DFT-HSE06 gives trigonal Mo7CrN8 (P3m1, No. 156) a mean density of states in a window of roughly ±0.4 eV centred on EF of 0.276 states/eV per atom.
AK13 predicts that Re substituting for Sn in kesterite Cu2ZnSnSe4 (I-4) (1 in 5) has a net μ_spin per cell of 1 Bohr magnetons and a highest spin moment of any atom of 0.808 Bohr magnetons.
HSEsol predicts that orthorhombic Ca2Zn3(100) surface (Immm, No. 71) (4.4 Å slab) has a work function φ of 2.83 eV.
evGW0@r2SCAN gives P at the O position (site 2 of 3) in monoclinic CsLi2H3O3 (P2_1/m, No. 11) (doped with 8.33% phosphorus) (remark: doubtful) a theoretical largest energy gap near the Fermi level of 3.623 eV.
DFT-HSE06 gives W at the Ti position in monoclinic TiCuAl2 (Cm, No. 8) (1 of 9 replaced) a mean density of states in a window of roughly ±0.4 eV centred on EF of 0.478 states/eV per atom.
DFT (LDA) gives tetragonal RhPd3(100) surface (I4/mmm, No. 139) (5.8 Å slab) a spin polarization around the Fermi energy of -0.04 % and a highest spin moment of any atom of 0.105 Bohr magnetons.
PET-OMAD-S (machine-learned potential) predicts that the neutral Cu self-interstitial in monoclinic Cu2Te (C2/m, No. 12) (24-atom supercell, Cu-rich conditions) (remark: doubtful: it includes the strain energy of another functional's geometry) has a ΔEf of 0.48 eV.
DFT-PBEsol gives orthorhombic TaIr2 (Cmmm, No. 65) a Debye temperature ΘD from the average sound velocity of 374.6 K.
DFT-r2SCAN predicts that orthorhombic HfGeO4 (P2_12_12, No. 18) has a formation energy per atom of -2.79 eV atom⁻¹.
HISS predicts that an atomically thin sheet of monoclinic HfNb2Se6 (C2/m, No. 12) (number of layers: 1) has a work function φ of 5.48 eV.
MS0 gives Mo at the Ga position in hexagonal InGaS3 (P6_1, No. 169) (1 of 6 replaced) a net μ_spin per cell of 1.001 Bohr magnetons and a highest spin moment of any atom of 0.778 Bohr magnetons.
r2SCAN+SOC gives tetragonal Pt3Cu(110) surface (P4/mmm, No. 123) (5.8 Å slab) (remark: doubtful: it includes the strain energy of another functional's geometry) a γ_surf of 2.09 J m-2.